First-principles data

A silicon divacancy (V_Si–V_Si) in zinc blende Si0.5Ge0.5 (chemically ordered alloy, total spin moment of 1 μ_B in the +1 charge state and 0 μ_B in the 0 charge state) was studied in HISS (remark: the same atoms are lower as another defect; it has rearranged away from the named sites; the spin is unsure; may be a broken-symmetry spin state), where its mass-weighted displacement ΔQ between the charge states (+1/0) equals 2.79 amu^½ Å and its largest displacement of an atom between the charge states (+1/0) equals 0.23 Å.

An interstitial Zn atom in 3R-MoS2 (space group R3m) was studied in r2SCAN+rVV10 (remark: the spin is unsure; a lower state may be missing), where its unpaired electrons (charge +2) equals 0.0, its unpaired electrons (charge +1) equals 1, its unpaired electrons (charge 0) equals 0.0 and its local moment on the Zn atom (charge +1, in its PAW sphere) equals 0.11 μB.

A Si atom (in C3H9Si; bonded to 3 C, and to O of the surface) of reacted SiMe3(OEt) (split into C3H9Si (on O) and C2H5O (on Mo)) on Mo(110)-(2×1)-O (θ = 1/2, 3-fold hollow sites) (coverage 0.89 × 10¹⁴ cm⁻²) was studied in PBEsol ΔSCF on r2SCAN+rVV10 geometries (remark: its lab check passed, but had no case like this; other products may be lower), where its core-level Si 2p3/2 binding energy (from the Fermi level, calibrated to one measured line) equals 101.05 eV.

Mn on Si's site in diamond cubic Si (space group Fd-3m) (net spin 3 μB at charge 0 and 4 μB at charge -1) was studied in DD-r2SCAN (remark: may be a broken-symmetry spin state; such barriers missed their lab check, and real ones can be far lower), where its Marcus capture barrier (electron capture at charge 0) equals 0.42 eV and its Marcus capture barrier (hole capture at charge -1) equals 0.74 eV.

Within r2SCAN+rVV10//rev-vdW-DF2, SiFI adsorbed on the (10-12) facet of TaSi2 with Si as the terminating layer (remark: the same calculation in rev-vdW-DF2 missed its lab check) is found to have a formation energy (against HF(g), SiH4(g), HI(g) and H2(g)) of -2.60 eV.

Within G0W0 from r2SCAN + r2SCAN+rVV10 relaxation energies, a substitutional Br impurity at the N site in h-BN (space group P63/mmc) (remark: the host's gap may be too narrow; not converged with the cell's size; not checked against measurements) is found to have a transition level above valence band (+1/0) of 2.41 eV and a transition level above valence band (0/-2) of 5.22 eV.

Within r2SCAN+rVV10, the reaction AcOH → C2H3O2* + H* (by C-H scission; AcOH = acetic acid) on Cu (111), bare (in-plane cell area 0.88 nm²) is found to have a C-H distance at the transition state (a bond that the reaction breaks) of 1.74 Å and a lower bound on the transition state's imaginary frequency of 887 cm-1.

Within r2SCAN+rVV10, an isolated GeO2(100) slab of 5 cation planes built from the α-PbO2-like Pbcn phase (indices defined for lattice constants 4.3, 5.3, 4.8 Å, nothing adsorbed) (remark: not checked against measurements; the k-mesh can miss a band edge) is found to have an ionisation energy (mean of both faces) of 8.77 eV, an electron affinity (mean of both faces) of 6.35 eV and a computed band gap (counting any surface states) of 2.43 eV.